At the LAK on r2SCAN geometries level, an O atom (bonded to 1 In, 1 Ga and 2 Zn; to 2 In and 2 Zn without the defect; 1.90 Å from the defect) at an O vacancy (charge 0; the missing O was bonded to 2 In, 1 Ga and 1 Zn; nearest metals In at 1.9 Å, Zn at 2.0 Å, Ga at 2.0 Å, In at 2.1 Å and Zn at 3.3 Å) in amorphous InGaZnO4 (remark: such values missed their lab check; a learned potential made the glass) shows a C_Q(¹⁷O) of 2.84 MHz.
According to optB88-vdW//rev-vdW-DF2, COOH adsorbed on the Mo(110) surface precovered with 5.3 × 10^14 Br atoms/cm² (1.12 nm² cell) (remark: the same calculation in rev-vdW-DF2 missed its lab check on clean surfaces; the layer rearranges into a higher form than its reference, and a lower one may exist) has a formation energy (gas-phase references: H2O, CH4, H2) of 0.88 eV and a ΔΔE_ads vs. clean surface (positive = weaker binding) of 0.36 eV.